DFT results

Calculations on orthorhombic Hf₃NbTa₄Ge₄ (Amm2, orthorhombic) with MACE-MPA-0 (machine-learned potential) (remark: doubtful: the cell and its end members may not have kept one structure) yield an excess enthalpy over a mechanical mixture of I4/mmm HfTaGe and I4/mmm NbTaGe of -3.865 meV atom⁻¹.
Calculations on orthorhombic HfNbTa₂Ge₂ (Cmcm, orthorhombic) with rev-vdW-DF2 (remark: doubtful: it includes the strain energy of another functional's geometry) yield an excess enthalpy over a mechanical mixture of I4/mmm HfTaGe and I4/mmm NbTaGe of -6.848 meV atom⁻¹.